Calculated properties

DFT (r2SCAN) run on CsCrO3F (Cc) finished: E above hull = 0.0 meV atom⁻¹, cohesive energy (E_coh) = 4.47 eV/atom, density ρ = 3.57 g cm⁻³
r2SCAN+rVV10 run on NbTl2Na3Se6 (C2/m, #12) finished: average interband dielectric loss factor ε″ over the 800–2500 nm band = 13
r2SCAN+rVV10 run on Mg2AgRb3Cl8 (P-3m1, #164) finished: Rb 4p PDOS per atom integrated over occupied states = 6.0, Rb 4p-band center vs. VBM (occupied states) = -9.44 eV, Ag 4d PDOS per atom integrated over occupied states = 9.9, Ag 4d-band center vs. VBM (occupied states) = -1.37 eV, Cl 3p PDOS per atom integrated over occupied states = 5.8, Cl 3p-band center vs. VBM (occupied states) = -1.96 eV
DFT (r2SCAN) run on Y2SrF8 (C2/m, #12) finished: me* (DOS) = 1.1 m₀, effective density of states for electrons at T = 300 K = 2.9e+19 cm^-3, gap to the next-higher conduction band = 0.61 eV, effective mass (holes) = 7.3 m₀, hole DOS mass mdh = 7.5 m₀, effective DOS Nv (T = 300 K) = 5.2e+20 cm^-3
DFT (r2SCAN) run on C54 TiGe2 (Fddd) finished: R(450 nm) = 56 %, R(550 nm) = 52 %, R(633 nm) = 52 %, R(650 nm) = 52 %
r2SCAN+U+rVV10 run on Mn5MgBr12 (C2/m, #12) finished: CB effective mass mn* within the layers = 1.1 m₀, me* (DOS) = 3.6 m₀, effective density of states for electrons at T = 300 K = 1.7e+20 cm^-3, gap to the next-higher conduction band in the same spin channel = 0.03 eV, spin splitting between the conduction band edges = 0.22 eV, effective mass (holes) = 2.3 m₀
r2SCAN shifted to the HSE06 gap run on NaAgC2N2 (C2/c, #15) finished: static index of refraction (electronic only) = 1.77, high-frequency relative permittivity = 3.13, 589 nm refractive index = 1.83, optical birefringence (λ → ∞) = 0.220, 589 nm birefringence = 0.195, Abbe coefficient = 17
DFT (r2SCAN) run on Mg4Ni5Sn6 (R3m) finished: reflection dip wavelength λ_dip = 420 nm, R_min at the reflectivity dip = 45 %
DFT (r2SCAN) run on NbRh6Sn (P4/mmm) finished: R(450 nm) = 67 %, R(550 nm) = 66 %, R(633 nm) = 62 %, R(650 nm) = 62 %
DFT (r2SCAN) run on Au3IrSc4 (P4/mmm, #123) finished: average atomic basin volume of scandium from Bader analysis = 10.6 Å3, average atomic basin volume of iridium from Bader analysis = 26.1 Å3, average atomic basin volume of gold from Bader analysis = 26.9 Å3
DFT (r2SCAN) run on Pd2InAl (P4/mmm) finished: spectral width of the hyperbolic regime = 0.00 eV, average interband dielectric loss factor ε″ over the 800–2500 nm band = 4.7
DFT (r2SCAN) run on ZnNi2MnN (P4/mmm, #123) finished: d ln μ/d ln V of the magnetic moment μ = 0.70, bulk modulus −V(∂P/∂V) = 181 GPa